Computed values

r²SCAN+rVV10 predicts that the reaction W-O + NH3 → W-NH2 + H-O of one molecule with one W-O bond in WO3 in the amorphous state (with the unreacted molecule near a typical 1.93 Å bond between the W to be attacked (6 O neighbors) and the leaving O (2 W neighbors, bond angle 109°)) (remark: a learned potential made the glass; its cells are open ones, with large voids) has a distance from the attacked W to the leaving O of 1.91 Å, a distance from the attacked W to the molecule's N of 2.27 Å, a distance from the molecule's N to the transferred H of 1.02 Å and a distance from the leaving O to the transferred H of 2.30 Å. HSE predicts that Te on a lattice site adjacent to Se on a lattice site in Si-I (charge +1, spin 1/2, about C3v symmetry, nucleus: Se with 3 Si at 2.41 to 2.42 Å, part of the defect, 2.41 Å from the atom with the most spin) (remark: probably depends on the cell's size; sensitive to the k-mesh; the isotropic part lacks core polarization; in a test radical the isotropic part was over 25% off the all-electron value) has a principal ⁷⁷Se hyperfine value (smallest in size) of 860 MHz, a principal ⁷⁷Se hyperfine value (middle in size) of 860 MHz and a principal ⁷⁷Se hyperfine value (largest in size) of 911 MHz. PBEsol + non-self-consistent spin-orbit coupling on rescaled r²SCAN geometries gives a free-standing 2.29 nm thick (110) film of PtAl2 (space group Fm-3m) (11 atomic layers, 300 K, current along [001]) (remark: not checked against measurements) a ballistic conductance per width of 17.4 G₀/nm, a ballistic conductance per cross-sectional area of 0.590 ×10¹⁵ S/m², a ratio to the bulk's ballistic conductance per area of 0.678 and a ratio to the bulk's conductivity (at the same constant relaxation time) of 0.440. DD-r²SCAN gives a Zr atom occupying a Ga lattice site adjacent to a Li atom occupying a Ga lattice site in β-Ga2O3 (space group No. 12) (ground-state configuration in each charge state) (remark: the supercell may bias an open shell's anisotropy; not checked against measurements) a slope of the formation energy with tensile biaxial strain in the (001) plane (charge 0) of -199 meV/% and a slope of the formation energy with tensile strain under uniaxial stress along [100] (charge 0) of -64 meV/%. r²SCAN gives an O atom (bonded to 3 Ga; 2.62 Å from the defect) at an O vacancy holding one H (charge -1; as H on metal; the missing O was bonded to 1 In and 2 Ga; nearest metals Ga at 1.6 Å, In at 1.7 Å, Ga at 2.1 Å, Ga at 3.2 Å and Ga at 3.8 Å) in amorphous oxide of In and Ga in the atomic ratio 1:2 (remark: not checked against measurements; a learned potential made the glass; metals trap two of the electrons, and in HSE06 such forms are almost never as stable as charge +1; without the cell's charged background, about 0.2 eV higher per unit of positive charge; with the core hole its sign may differ) an initial-state O 1s binding-energy shift (relative to its element's mean in the defect-free film) of 0.25 eV and an initial-state O 1s binding-energy shift (relative to the same atom without the defect) of -0.15 eV. DFT-LDA predicts that antipolar orthorhombic Hf0.5Zr0.5O2 (Pbca) with 12.5% of the cations replaced by Ta and 6.25% of the anions by N (fully relaxed Hf14Zr14Ta4O60N4 supercell, one special quasi-random structure) (remark: not checked against measurements) has a shortest edge of the pseudocubic cell of 4.950 Å, a middle edge of the pseudocubic cell of 5.010 Å and a longest edge of the pseudocubic cell of 5.178 Å. HSE06 on r²SCAN geometries gives an O atom (neighbours Ga at 1.85 Å (which has 4 O), Zn at 2.01 Å (4 O), Zn at 2.07 Å (5 O); 3.06 Å from the defect) at an O vacancy holding one H (charge 0; as H on metal; the missing O was bonded to 1 In, 1 Ga and 1 Zn; nearest metals Zn at 2.3 Å, Ga at 2.4 Å, In at 2.6 Å, Ga at 2.9 Å and Zn at 3.1 Å) in amorphous In-Ga-Zn oxide (In:Ga:Zn = 1:4:1) (remark: a learned potential made the glass; this form is never the stable one in HSE06) a net s spin on the atom (in its PAW sphere) of 0.012 electrons and a net p spin on the atom (in its PAW sphere) of 0.096 electrons. r²SCAN+rVV10 predicts that the reaction C-C + HBr → C-Br + H-C of one molecule with one C-C bond in a-C:H (36 at.% H, C96H54) (at one 1.58 Å bond picked for a low transition state, with the attacked C bonded to 1 H and 2 C, and the leaving C to 4 C at angles of 91°, 113° and 133° to the bond) (remark: barely checked against measurements; the glass is a bond-switching model; probably about 0.2 eV too low, to judge by coupled cluster on molecules; the highest of 2 saddles) has a transition-state energy (relative to the free gas and the empty glass) of 0.23 eV and an activation barrier (from the molecule's lowest state beside the bond) of 0.75 eV.